First-principles data

(001) Ca₁₉Sr surface (space group P4/mmm, #123), 2 Ca termination above 2 Ca, 2 Ca, 2 Ca, 2 Ca, 2 Ca, 2 Ca, 2 Ca and 2 Ca and, on the other side, SrCa termination above 2 Ca | DFT-r2SCAN | average surface formation energy 0.46 J/m^2 | isotropic part of the mean tensile surface stress 0.2 N/m
(101) Sn₃PdSr surface (space group I4mm, #107), Sn termination above Pd and, on the other side, Sr termination above Sn and Sn | DFT-r2SCAN | average surface formation energy 0.72 J/m^2 | isotropic part of the mean tensile surface stress 0.8 N/m
(0001) Rh₃ScSi₇ surface (space group R3̄c, #167), Sc termination above 3 Si and, on the other side, 3 Si termination above Rh₃Si | DFT-r2SCAN | average surface formation energy 1.66 J/m^2 | isotropic part of the mean tensile surface stress 1.2 N/m
(101̄1) Al₁₃Ba₇ surface (space group P3̄m1, #164), Ba termination above Al and, on the other side, Ba termination above Ba and Al | DFT-r2SCAN | average surface formation energy 0.63 J/m^2 | isotropic part of the mean tensile surface stress 0.6 N/m
(101̄1) Al₃RhY₁₀ surface (space group P6₃/mmc, #194), 2 Y termination above 2 Y and 3 Y and, on the other side, Y termination above 2 Al | DFT-r2SCAN | average surface formation energy 1.19 J/m^2 | isotropic part of the mean tensile surface stress 1.1 N/m
(101) GaZnRh₄Fe₂ surface (space group P4/mmm, #123), half a plane of Rh termination above 2 Fe and, on the other side, half a plane of Rh termination above ZnGa | DFT-r2SCAN | average surface formation energy 2.61 J/m^2 | isotropic part of the mean tensile surface stress 2.1 N/m
(213̄1) LiO₈ surface (space group R3̄m, #166), 2 O termination above 2 O and, on the other side, 2 O termination above Li | r²SCAN+rVV10 | average surface formation energy 0.29 J/m^2 | isotropic part of the mean tensile surface stress -0.1 N/m
(0001) Sc₈CO₃N₃ surface (space group R3̄m, #166), Sc termination above 3 N and, on the other side, 3 Sc termination above CO₃ | DFT-r2SCAN | average surface formation energy 2.31 J/m^2 | isotropic part of the mean tensile surface stress 0.3 N/m